{"compound": "ZnAu2Y3", "space_group": "P4/mmm, #123", "system": "(110) face, film thickness 7.5 Å", "method": "r²SCAN+SOC", "surface energy [J/m2]": 1.13}